Computed values

| formula | system | functional | remark | O 1s XPS binding energy shift (initial-state approximation) referenced to the mean of all O sites in the defect-free film [eV] | initial-state contribution to the O 1s binding energy shift, referenced to the same atom with no defect present [eV] |
|---|---|---|---|---|---|
| glassy InGaZnO<sub>4</sub> | O atom (bonded to 1 In, 1 Ga and 1 Zn; 2.85 Å from the defect) at an O vacancy holding one H (charge +1; as H on metal; the missing O was bonded to 3 In and 1 Ga; nearest metals In at 2.1 Å, In at 2.2 Å, Ga at 2.3 Å, In at 2.3 Å and Ga at 3.3 Å) | r²SCAN | not checked against measurements; a learned potential made the glass; without the cell's charged background, about 0.2 eV higher per unit of positive charge; with the core hole its sign may differ | -0.21 | 0.13 |